Within r2SCAN, the (010) facet of USi (uranium silicide) (Pnma, No. 62) (7.0 Å slab) is found to have a magnetic moment per atom of 0.91 μB/atom.
The (10-10) surface of KGdTe2 (R-3m) (7.7 Å film) was studied in r2SCAN, where its magnetic moment per atom equals 1.75 μB/atom.
The (100) facet of RhPd3 intermetallic (I4/mmm, No. 139) (7.7 Å slab) was studied in HSE06, where its magnetic moment per atom equals 0.72 μB/atom.
Mg2CuF8 (C2/m) was studied in LDA+U, where its magnetic moment per atom equals 0.09 μB/atom.